Computed values

PET-OMat-S (machine-learned potential) run on Cr6BSnSi (space group P-6, No. 174) finished: formation energy per atom = -0.01 eV atom⁻¹
GGA-PBE run on CrTiWN3 (space group P3m1, No. 156) (remark: doubtful) finished: formation energy per atom = -0.62 eV atom⁻¹
LDA run on CdSiBi2 (space group P3m1) finished: formation energy per atom = 0.35 eV atom⁻¹
PET-MAD-S 1.6 (machine-learned potential) run on Ga5ScN6 (space group Cm, No. 8) finished: formation energy per atom = -0.86 eV atom⁻¹
LAK run on Ti2NbMoC4 (space group P2/m, No. 10) (remark: doubtful: it includes the strain energy of another functional's geometry) finished: formation energy per atom = -0.65 eV atom⁻¹
GGA-PBEsol run on cubic perovskite PZO (remark: doubtful: it includes the strain energy of another functional's geometry) finished: formation energy per atom = -2.48 eV atom⁻¹
LDA run on Hf2GeTiO8 (space group P-42m, No. 111) (remark: doubtful: it includes the strain energy of another functional's geometry) finished: formation energy per atom = -3.36 eV atom⁻¹
MACE-MPA-0 (machine-learned potential) run on Pb2ZrNbO6 (space group I4mm, No. 107) finished: formation energy per atom = -2.34 eV atom⁻¹